the hafnium zirconium platinum germanide HfZr$_2$Pt$_4$Ge$_4$ in #71 (at 2 gigapascals) was studied in PET-OMat-S (machine-learned potential), where its average volume per atom equals 17.3 Å^3/atom.
Within GGA-PBEsol, Al$_2$CoIr$_2$MnZr$_2$ in #115 (remark: doubtful) is found to have a density of states within about 0.2 eV of the Fermi energy of 0.433 states/eV per atom and a highest spin moment of any atom of 0.774 μ_B.